Formula  Space group  System  Functional  Average DOS within approximately ±0.4 eV of the Fermi level [states/eV per atom]
Zr3Ti2Si3  P63/mcm  -  SCAN  0.546
GeSiCSn  P63mc, No. 186  substitutional gallium impurity at the germanium site (GaGe), site fraction 1/8  r²SCAN  0.085